Task: estimate the ωB97M-V/SMD//B3LYP-D4 result for the second intermediate in the aqueous cleavage of the Si-N bond of Si(NH2)2F-NHSiH3 (a cluster model of silicon nitride) by acid hydrolysis with H3O⁺ (1 further explicit water, etchant at 1 mol/L, associative path; at this point: adduct).
Answer: Wiberg bond index of the Si–N bond to the leaving group 0.80, IAO-derived charge of the silicon center 1.85 e, IAO atomic charge on the departing N atom -1.19 e and Si–O Wiberg index for the newly created bond 0.77

Task: estimate the ωB97M-V/SMD//B3LYP-D4 result for the intermediate in the aqueous cleavage of the Si-N bond of Si(CH3)(OH)2-NHSiH3 (a cluster model of SiCN) by water (helped by H3PO4) (3 further explicit waters, etchant at 1 mol/L, associative path; at this point: adduct).
Answer: Wiberg bond index of the Si–N bond to the leaving group 0.40, IAO-derived charge of the silicon center 1.75 e and IAO atomic charge on the departing N atom -0.93 e

Task: estimate the ωB97M-V/SMD//B3LYP-D4 result for the second transition state in the aqueous cleavage of the Si-N bond of Si(CH2SiH3)(OH)2-NHSiH3 (a cluster model of SiCN) by acid hydrolysis with H3O⁺ (3 further explicit waters, etchant at 1 mol/L, associative path; at this point: Si-N breaks and H transfer).
Answer: Wiberg bond index of the Si–N bond to the leaving group 0.34, IAO-derived charge of the silicon center 1.76 e and IAO atomic charge on the departing N atom -0.95 e

Q: What does ωB97M-V/SMD//B3LYP-D4 give for the second transition state in the aqueous cleavage of the Si-N bond of SiF-NH at a corner of the cage Si4(NH)6, whose other corners bear H (a cluster model of silicon nitride) by acid hydrolysis with H3O⁺ (3 further explicit waters, etchant at 1 mol/L, associative path; at this point: Si-N breaks and 3 H transfers)?
A: The Wiberg bond index of the Si–N bond to the leaving group is 0.20, the IAO-derived charge of the silicon center is 1.86 e and the IAO atomic charge on the departing N atom is -0.99 e.

Q: What does ωB97M-V/SMD//B3LYP-D4 give for the first transition state in the aqueous cleavage of the Si-N bond of Si(NHSiH3)(OSiH3)(OH)-NHSiH3 (a cluster model of silicon oxynitride) by H3PO4 (3 further explicit waters, etchant at 1 mol/L, associative path; at this point: Si-O forms)?
A: The Wiberg bond index of the Si–N bond to the leaving group is 0.55, the IAO-derived charge of the silicon center is 1.84 e, the IAO atomic charge on the departing N atom is -0.95 e and the WBI of the forming Si–O bond is 0.13.

Task: estimate the ωB97M-V/SMD//B3LYP-D4 result for the first intermediate in the aqueous cleavage of the Si-N bond of Si(NH2)3-N(SiH3)2 (a cluster model of silicon nitride) by water (helped by ethylenediamine) (3 further explicit waters, etchant at 1 mol/L, associative path; at this point: adduct).
Answer: Wiberg bond index of the Si–N bond to the leaving group 0.64, IAO-derived charge of the silicon center 1.69 e, IAO atomic charge on the departing N atom -1.32 e and Si–O Wiberg index for the newly created bond 0.47

Task: estimate the ωB97M-V/SMD//B3LYP-D4 result for the first transition state in the aqueous cleavage of the Si-N bond of Si(OPO(OH)2)(OH)2-NHSiH3 (a cluster model of nitride in phosphoric acid) by HF2⁻ (3 further explicit waters, etchant at 1 mol/L, associative path; at this point: Si-F forms and H transfer).
Answer: Wiberg bond index of the Si–N bond to the leaving group 0.79, IAO-derived charge of the silicon center 1.87 e, IAO atomic charge on the departing N atom -1.20 e and WBI of the forming Si–F bond 0.17

Task: estimate the ωB97M-V/SMD//B3LYP-D4 result for the second transition state in the aqueous cleavage of the Si-N bond of Si(NH2)(OH)2-NH2 (a cluster model of silicon nitride) by HF with H3O⁺ (3 further explicit waters, etchant at 1 mol/L, its parts already together, associative path; at this point: 2 H transfers).
Answer: Wiberg bond index of the Si–N bond to the leaving group 0.54, IAO-derived charge of the silicon center 1.86 e and IAO atomic charge on the departing N atom -0.80 e

Task: estimate the ωB97M-V/SMD//B3LYP-D4 result for the fifth transition state in the aqueous cleavage of the Si-N bond of Si(NH2)2(OH)-NHSiH3 (a cluster model of silicon nitride) by HF with acetic acid (3 further explicit waters, etchant at 1 mol/L, its parts already together, associative path; at this point: Si-N breaks).
Answer: Wiberg bond index of the Si–N bond to the leaving group 0.10, IAO-derived charge of the silicon center 1.87 e and IAO atomic charge on the departing N atom -1.01 e

Task: estimate the ωB97M-V/SMD//B3LYP-D4 result for the first intermediate (IM1) in the aqueous reaction of the OH⁻ ion with Si(NH2)2(OH)-NH2 (silicon nitride cluster model, Si-N cleavage) (3 further explicit waters, etchant at 1 mol/L, associative path; at this point: adduct).
Answer: Wiberg bond index of the Si–N bond to the leaving group 0.68, IAO-derived charge of the silicon center 1.74 e and IAO atomic charge on the departing N atom -1.00 e

Task: estimate the ωB97M-V/SMD//B3LYP-D4 result for the second transition state in the aqueous cleavage of the Si-N bond of SiH(NH2)2-NHSiH3 (a cluster model of hydrogen-rich nitride or polysilazane) by water (3 further explicit waters, in pure water, associative path; at this point: H transfer).
Answer: Wiberg bond index of the Si–N bond to the leaving group 0.51, IAO-derived charge of the silicon center 1.52 e and IAO atomic charge on the departing N atom -1.03 e

Task: estimate the ωB97M-V/SMD//B3LYP-D4 result for the second transition state in the aqueous cleavage of the Si-N bond of SiF2-NH in the ring SiF2NH(SiH2NH)2 (a cluster model of silicon nitride) by HF (3 further explicit waters, etchant at 1 mol/L, associative path; at this point: 2 H transfers).
Answer: Wiberg bond index of the Si–N bond to the leaving group 0.68, IAO-derived charge of the silicon center 1.91 e and IAO atomic charge on the departing N atom -1.16 e

Q: What does ωB97M-V/SMD//B3LYP-D4 give for the fifth intermediate in the aqueous cleavage of the Si-N bond of Si(NH2)2(OH)-NHSiH3 (a cluster model of silicon nitride) by HF2⁻ with NH4⁺ (3 further explicit waters, etchant at 1 mol/L, its parts already together, associative path; at this point: adduct)?
A: The Wiberg bond index of the Si–N bond to the leaving group is 0.42, the IAO-derived charge of the silicon center is 1.83 e and the IAO atomic charge on the departing N atom is -0.95 e.

Q: What does ωB97M-V/SMD//B3LYP-D4 give for the third transition state in the aqueous cleavage of the Si-N bond of SiF2-NH in the ring SiF2NH(SiH2NH)2 (a cluster model of silicon nitride) by HF with H3O⁺ (3 further explicit waters, etchant at 1 mol/L, its parts already together, associative path; at this point: Si-N breaks)?
A: The Wiberg bond index of the Si–N bond to the leaving group is 0.14, the IAO-derived charge of the silicon center is 2.03 e and the IAO atomic charge on the departing N atom is -1.00 e.

Q: What does ωB97M-V/SMD//B3LYP-D4 give for the sixth intermediate in the aqueous cleavage of the Si-N bond of Si(NH2)F2-NH2 (a cluster model of silicon nitride) by H3PO4 (3 further explicit waters, etchant at 1 mol/L, associative path; at this point: adduct)?
A: The Wiberg bond index of the Si–N bond to the leaving group is 0.48, the IAO-derived charge of the silicon center is 1.89 e and the IAO atomic charge on the departing N atom is -0.77 e.

Q: What does ωB97M-V/SMD//B3LYP-D4 give for the fifth transition state in the aqueous cleavage of the Si-N bond of Si(NH2)F2-NHSiH3 (a cluster model of silicon nitride) by water (3 further explicit waters, in pure water, associative path; at this point: 2 H transfers)?
A: The Wiberg bond index of the Si–N bond to the leaving group is 0.55, the IAO-derived charge of the silicon center is 1.87 e and the IAO atomic charge on the departing N atom is -1.05 e.